Crystal  System  Functional  Remark  Result
near-interfacial V_O with a neighboring 2 O → 2 N substitution in the a-SiO2/a-InGaZnO4 stack (model 2)  0.5 Å deep in a-InGaZnO4, measured from interface 2  HSE06  one site in one model; the defect moves or rebonds away from this site; this method missed its lab check  a_iso (14N, atom with the most spin, q = +3) 31.5 MHz
O vacancy decorated with NH near the interface of amorphous Al2O3 on amorphous InGaZnO4  0.6 Å deep in a-Al2O3, measured from interface 1  HSE06  one site in one model; the passivant doesn't stay bonded at the defect; this method missed its lab check  a_iso (14N, atom with the most spin, q = +1) 19.2 MHz